First-principles data

crystal & space group & theory & a-axis length [Å] & experiment \\
\hline
ferroelectric lithium metatantalate & R3c & r²SCAN & 5.136 & a = 5.154, c = 13.784 Å (rhombohedral R3c) \\